At the r2SCAN level, LiMnSb in #129 shows a theoretical density of 4.84 g/cm3, an energy above the convex hull of competing phases of -77 meV atom⁻¹ and an atomisation energy per atom of 2.97 eV/atom.